First-principles data

We ran r2SCAN on LaAuSn (F-43m, cubic) and found that its gap slope with pressure is 12.9 meV/GPa, its calculated gap slope with log volume is -0.97 eV, its calculated least direct gap slope with log volume is -5.49 eV and its hydrostatic bulk modulus is 75.1 GPa.